Calculated properties

r2SCAN meta-GGA gives V_O filled by one H in amorphous InGaZnO$_{4}$ (cooling rate = 3 K/ps) (q = 0, H–Zn = 1.65 and 1.95 Å, nearest O at 2.69 Å from H) (remark: a learned potential made the glass) a Bader charge of H of -0.45 e.
r2SCAN meta-GGA predicts that an O vacancy occupied by a single H atom in amorphous In-Ga-Zn-O (In:Ga:Zn = 5:1:6) (q = 0, H–Zn = 1.59 and 1.70 Å, nearest O at 2.48 Å from H) (remark: a learned potential made the glass) has a Bader charge of H of -0.40 e.
r2SCAN (VASP) gives interstitial H at the intrinsic stacking fault on (111) in Ru in Fm-3m a Bader charge of H (on the lowest site in the fault) of -0.2 e, a shortest H-Ru distance (on the lowest site in the fault) of 1.903 Å, a Bader charge of H (far from the fault) of -0.2 e, a shortest H-Ru distance (far from the fault) of 1.941 Å and a relaxation volume (far from the fault) of 2.2 Å³.
r2SCAN meta-GGA predicts that interstitial H in amorphous Ga-Zn oxide (Ga:Zn = 1:5) (charge 0, with H bonded to Zn at 1.73 Å, Zn at 1.80 Å, and 2.47 Å from the nearest O) (remark: a learned potential made the glass) has a Bader charge of H of -0.24 e.
r2SCAN meta-GGA gives an O vacancy holding one H in amorphous In-Ga-Zn oxide (In:Ga:Zn = 1:3:6) (charge 0, with H bonded to Zn at 1.66 Å, Zn at 1.76 Å, and 2.67 Å from the nearest O) (remark: a learned potential made the glass) a Bader charge of H of -0.45 e.